Crystal  Space group  Method  Result
SrAsH  P21/m  DFT-r2SCAN  ⟨q_Bader⟩(Sr) 1.48 e; ⟨q_Bader⟩(As) -1.10 e; ⟨q_Bader⟩(H) -0.37 e
C12H10ClF3O3  P-1  r2SCAN+rVV10  ⟨q_Bader⟩(C) 0.42 e; ⟨q_Bader⟩(H) 0.07 e; ⟨q_Bader⟩(O) -1.19 e; ⟨q_Bader⟩(Cl) -0.18 e; ⟨q_Bader⟩(F) -0.68 e
C22H16Cd2N6O8  P-1  r2SCAN+rVV10  ⟨q_Bader⟩(Cd) 1.38 e; ⟨q_Bader⟩(C) 0.62 e; ⟨q_Bader⟩(O) -1.25 e; ⟨q_Bader⟩(N) -1.28 e; ⟨q_Bader⟩(H) 0.08 e
C7H10F6O4  C2/c  r2SCAN+rVV10  ⟨q_Bader⟩(C) 0.98 e; ⟨q_Bader⟩(H) 0.18 e; ⟨q_Bader⟩(O) -1.15 e; ⟨q_Bader⟩(F) -0.68 e
FeZn15  P-6m2  DFT-r2SCAN  ⟨q_Bader⟩(Fe) 0.11 e; ⟨q_Bader⟩(Zn) -0.01 e
Pd4AuSb  C2/m  DFT-r2SCAN  ⟨q_Bader⟩(Pd) -0.11 e; ⟨q_Bader⟩(Au) -0.25 e; ⟨q_Bader⟩(Sb) 0.69 e
elpasolite Cs2LiYBr6  -  r2SCAN+rVV10  ⟨q_Bader⟩(Cs) 0.86 e; ⟨q_Bader⟩(Li) 0.91 e; ⟨q_Bader⟩(Y) 2.08 e; ⟨q_Bader⟩(Br) -0.79 e
K2PbZrS4  P2/m  r2SCAN+rVV10  ⟨q_Bader⟩(K) 0.80 e; ⟨q_Bader⟩(Pb) 1.06 e; ⟨q_Bader⟩(Zr) 2.20 e; ⟨q_Bader⟩(S) -1.22 e
ScPt2Au  I-4m2  DFT-r2SCAN  ⟨q_Bader⟩(Sc) 1.72 e; ⟨q_Bader⟩(Pt) -0.64 e; ⟨q_Bader⟩(Au) -0.45 e
K4Cu3Br10  I4/mmm  r2SCAN+U+rVV10  ⟨q_Bader⟩(K) 0.87 e; ⟨q_Bader⟩(Cu) 0.73 e; ⟨q_Bader⟩(Br) -0.56 e
Mg5Al2  Ibam  DFT-r2SCAN  ⟨q_Bader⟩(Mg) 1.38 e; ⟨q_Bader⟩(Al) -3.45 e
V4AlGeC2  P-6m2  DFT-r2SCAN  ⟨q_Bader⟩(V) 1.16 e; ⟨q_Bader⟩(Al) -0.29 e; ⟨q_Bader⟩(Ge) -0.78 e; ⟨q_Bader⟩(C) -1.78 e
C8H6ClNO  P2_1/c  r2SCAN+rVV10  ⟨q_Bader⟩(C) 0.24 e; ⟨q_Bader⟩(H) 0.16 e; ⟨q_Bader⟩(O) -1.26 e; ⟨q_Bader⟩(N) -1.36 e; ⟨q_Bader⟩(Cl) -0.27 e
Pd7InSi2  I4/mmm  DFT-r2SCAN  ⟨q_Bader⟩(Pd) -0.39 e; ⟨q_Bader⟩(In) 0.80 e; ⟨q_Bader⟩(Si) 0.96 e
Rb2BaNpS4  P2/m  r2SCAN+rVV10  ⟨q_Bader⟩(Rb) 0.80 e; ⟨q_Bader⟩(Ba) 1.44 e; ⟨q_Bader⟩(Np) 2.07 e; ⟨q_Bader⟩(S) -1.28 e
Sc5AgGa2  I4/mcm  DFT-r2SCAN  ⟨q_Bader⟩(Sc) 1.35 e; ⟨q_Bader⟩(Ag) -2.67 e; ⟨q_Bader⟩(Ga) -2.05 e